stannite Cu<sub>2</sub>HgGeS<sub>4</sub> (I-42m, no. 121) was studied in DFT (PBEsol), where its heat of formation equals -0.34 eV/atom.
Within HSE06 hybrid DFT, a Cl<sub>O</sub> center in lanthanum yttrium oxide La<sub>3</sub>YO<sub>6</sub> (P-6m2, no. 187) (1 in 18) is found to have a calculated largest E<sub>g</sub> near the Fermi energy of 2.864 eV and a calculated energy gap between occupied and unoccupied states of 0.000 eV.